When the (110) surface of Ru3Pt5 in P4/mmm (3.8 Å film) is calculated with r²SCAN, the surface energy is 2.35 J/m².

When the (110) Al5CuNi3Ir surface in P4mm (6.2 Å thick layer) is calculated with GGA-PBEsol, the density of states within about 0.2 eV of the Fermi level is 0.464 states/eV per atom.

When a substitutional Ga impurity at the Si site in Ru2GdSi2 in I4/mmm (with 25% gallium) is calculated with r²SCAN, the density of states within about 0.4 eV of the Fermi level is 0.490 states/eV per atom, the spin polarisation near the Fermi level is 1.70 %, the net spin moment of the cell is 14.61 μB and the largest spin moment on one atom is 6.855 μB.

When Pd2Ti4Si3Ge in Amm2 is calculated with DFT-LDA, the density of states within about 0.4 eV of the Fermi level is 0.607 states/eV per atom and the energy of mixing from Ti2PdSi2 and Ti2PdGe2 in the P4/mbm structure is 2.601 meV/atom.

When the (10-10) CoIr5 surface in P-62m (12.1 Å thick layer) is calculated with r²SCAN (remark: not the ground state; doubtful: it includes the strain energy of another functional's geometry), the surface energy is 3.02 J/m².

We ran HSEsol on the (001) InAg8 surface in I4/mmm (4.1 Å thick layer) and found that its theoretical band gap is 0.00 eV.

We ran HISS on PdTiHf5Sb in Pmm2 and found that its volume is 20.1 Å³ per atom.

When L12 Ir3Ti is calculated with DFT-LDA, the density of states within about 0.4 eV of the Fermi level is 0.686 states/eV per atom.

When the (11-20) CuKSe surface in P6_3/mmc (6.2 Å thick layer) is calculated with PET-OMAD-S (machine-learned potential), the surface energy is 0.39 J/m².

When MnSrBa2O6 in Fm-3m is calculated with OFR2, the density of states within about 0.4 eV of the Fermi level is 0.774 states/eV per atom, the spin polarisation near the Fermi level is 60.64 % and the largest spin moment on one atom is 1.502 μB.

We ran GGA-PBEsol on neutral Ru on the Sn site in Ru2GeSn in P4/mmm (vs. pure elements, 32 atoms/cell) and found that its formation energy is 1.47 eV.

We ran GGA-PBEsol on a substitutional P impurity at the Se site in In3Se4 in P-43m (on 1 of 16 sublattice sites) and found that its substitution energy is 0.21 eV.